Computed values

r2SCAN predicts that AgCa₃Ga₃ (C2/m) has an interband ε_2 at 0.5 eV of 64, an interband ε_2 at 0.75 eV of 37, an interband ε_2 at 1 eV of 25, an interband ε_2 at 1.25 eV of 21, an interband ε_2 at 1.5 eV of 21 and an interband ε_2 at 2 eV of 14.

r2SCAN predicts that Heusler Au₂InTm (Fm-3m) has an interband ε_2 at 3 eV of 5.2 and an interband ε_2 at 5 eV of 6.9.

r2SCAN predicts that Ag₅PtSr₆ (Cmmm) has an interband ε_2 at 3 eV of 6.4 and an interband ε_2 at 5 eV of 3.2.

r2SCAN predicts that Hf₂RuV₃ (P6₃/mmc) has an interband ε_2 at 0.5 eV of 68, an interband ε_2 at 0.75 eV of 56, an interband ε_2 at 1 eV of 62, an interband ε_2 at 1.25 eV of 52, an interband ε_2 at 1.5 eV of 47 and an interband ε_2 at 2 eV of 26.

r2SCAN predicts that Mg4InSn4 (I4/m) has an interband ε_2 at 3 eV of 9.0 and an interband ε_2 at 5 eV of 1.7.

r2SCAN gives NNi₃Pt (Pm-3m) an interband ε_2 at 0.5 eV of 92, an interband ε_2 at 0.75 eV of 52, an interband ε_2 at 1 eV of 36, an interband ε_2 at 1.25 eV of 28, an interband ε_2 at 1.5 eV of 18 and an interband ε_2 at 2 eV of 13.

r2SCAN predicts that ordered LaPd₂Ge₀.₅Si₁.₅ (P-4m2) has an interband ε_2 at 3 eV of 6.5 and an interband ε_2 at 5 eV of 7.2.

r2SCAN predicts that Al₂Mg₃ (P4₁32) has an interband ε_2 at 3 eV of 6.5 and an interband ε_2 at 5 eV of 1.3.

r2SCAN gives MnMoTa₂ (Pmma) an interband ε_2 at 3 eV of 21 and an interband ε_2 at 5 eV of 17.

r2SCAN predicts that Au₃Ca₂Ga₄Mg (P-4m2) has an interband ε_2 at 0.5 eV of 85, an interband ε_2 at 0.75 eV of 37, an interband ε_2 at 1 eV of 21, an interband ε_2 at 1.25 eV of 14, an interband ε_2 at 1.5 eV of 10 and an interband ε_2 at 2 eV of 14.

r2SCAN predicts that AgAl₂Sc (Pnma) has an interband ε_2 at 0.5 eV of 50, an interband ε_2 at 0.75 eV of 36, an interband ε_2 at 1 eV of 41, an interband ε_2 at 1.25 eV of 40, an interband ε_2 at 1.5 eV of 37 and an interband ε_2 at 2 eV of 30.

r2SCAN predicts that BCrNi (C2/m) has an interband ε_2 at 0.5 eV of 73, an interband ε_2 at 0.75 eV of 52, an interband ε_2 at 1 eV of 40, an interband ε_2 at 1.25 eV of 44, an interband ε_2 at 1.5 eV of 35 and an interband ε_2 at 2 eV of 30.

r2SCAN predicts that Ga₃SnZn₂ (Cmcm) has an interband ε_2 at 0.5 eV of 263, an interband ε_2 at 0.75 eV of 173, an interband ε_2 at 1 eV of 110, an interband ε_2 at 1.25 eV of 75, an interband ε_2 at 1.5 eV of 49 and an interband ε_2 at 2 eV of 22.

r2SCAN+rVV10 gives zinc monoantimonide (ZnSb) (P-1) an interband ε_2 at 0.5 eV of 11, an interband ε_2 at 0.75 eV of 9.8, an interband ε_2 at 1 eV of 9.3, an interband ε_2 at 1.25 eV of 11, an interband ε_2 at 1.5 eV of 16 and an interband ε_2 at 2 eV of 16.

r2SCAN+rVV10 predicts that BCl₄La₄ (C2/m) has an interband ε_2 at 3 eV of 4.5 and an interband ε_2 at 5 eV of 2.8.

r2SCAN predicts that As₃Sc₄Te (Cmmm) has an interband ε_2 at 3 eV of 11 and an interband ε_2 at 5 eV of 8.8.

r2SCAN predicts that Tb3Pd7P4 (C2/m) has an interband ε_2 at 0.5 eV of 45, an interband ε_2 at 0.75 eV of 29, an interband ε_2 at 1 eV of 24, an interband ε_2 at 1.25 eV of 22, an interband ε_2 at 1.5 eV of 18 and an interband ε_2 at 2 eV of 14.

r2SCAN predicts that Al₃WZr₂ (R-3m) has an interband ε_2 at 3 eV of 16 and an interband ε_2 at 5 eV of 7.6.

r2SCAN gives FeMnTa (Imma) an interband ε_2 at 0.5 eV of 33, an interband ε_2 at 0.75 eV of 27, an interband ε_2 at 1 eV of 41, an interband ε_2 at 1.25 eV of 46, an interband ε_2 at 1.5 eV of 42 and an interband ε_2 at 2 eV of 33.

r2SCAN gives S₃Zr₂ (P2₁/m) an interband ε_2 at 0.5 eV of 33, an interband ε_2 at 0.75 eV of 34, an interband ε_2 at 1 eV of 35, an interband ε_2 at 1.25 eV of 22, an interband ε_2 at 1.5 eV of 12 and an interband ε_2 at 2 eV of 3.4.

r2SCAN gives Ni₄P₂Ti (P4₂/mnm) an interband ε_2 at 0.5 eV of 74, an interband ε_2 at 0.75 eV of 65, an interband ε_2 at 1 eV of 36, an interband ε_2 at 1.25 eV of 28, an interband ε_2 at 1.5 eV of 22 and an interband ε_2 at 2 eV of 16.

r2SCAN gives V4Ir2CN (P-3m1) an interband ε_2 at 3 eV of 18 and an interband ε_2 at 5 eV of 11.

r2SCAN gives Sc₂Ti₃Zn₂ (R3m) an interband ε_2 at 0.5 eV of 57, an interband ε_2 at 0.75 eV of 52, an interband ε_2 at 1 eV of 37, an interband ε_2 at 1.25 eV of 29, an interband ε_2 at 1.5 eV of 29 and an interband ε_2 at 2 eV of 21.

r2SCAN predicts that AsGa₂Pt₃ (Cmcm) has an interband ε_2 at 3 eV of 11 and an interband ε_2 at 5 eV of 9.2.

r2SCAN gives Mg₃PdPt (Cmcm) an interband ε_2 at 0.5 eV of 78, an interband ε_2 at 0.75 eV of 52, an interband ε_2 at 1 eV of 32, an interband ε_2 at 1.25 eV of 20, an interband ε_2 at 1.5 eV of 12 and an interband ε_2 at 2 eV of 8.8.

r2SCAN gives LaMgZnIn2 (I-4m2) an interband ε_2 at 0.5 eV of 50, an interband ε_2 at 0.75 eV of 43, an interband ε_2 at 1 eV of 37, an interband ε_2 at 1.25 eV of 31, an interband ε_2 at 1.5 eV of 25 and an interband ε_2 at 2 eV of 19.

r2SCAN predicts that La₅N₆Nb (C2/m) has an interband ε_2 at 3 eV of 5.5 and an interband ε_2 at 5 eV of 9.0.

r2SCAN predicts that CuV2S4 (Fd-3m) has an interband ε_2 at 0.5 eV of 15, an interband ε_2 at 0.75 eV of 11, an interband ε_2 at 1 eV of 9.5, an interband ε_2 at 1.25 eV of 12, an interband ε_2 at 1.5 eV of 5.5 and an interband ε_2 at 2 eV of 6.5.

r2SCAN predicts that CaLaNiZn (Amm2) has an interband ε_2 at 3 eV of 9.8 and an interband ε_2 at 5 eV of 2.8.

r2SCAN gives HfPd₃Sc (C2/m) an interband ε_2 at 3 eV of 14 and an interband ε_2 at 5 eV of 12.

r2SCAN gives Au₂Cu₉Zn (P4/mmm) an interband ε_2 at 0.5 eV of 69, an interband ε_2 at 0.75 eV of 24, an interband ε_2 at 1 eV of 9.3, an interband ε_2 at 1.25 eV of 4.5, an interband ε_2 at 1.5 eV of 2.5 and an interband ε_2 at 2 eV of 5.8.

r2SCAN gives hcp holmium an interband ε_2 at 0.5 eV of 26, an interband ε_2 at 0.75 eV of 24, an interband ε_2 at 1 eV of 25, an interband ε_2 at 1.25 eV of 24, an interband ε_2 at 1.5 eV of 22 and an interband ε_2 at 2 eV of 19.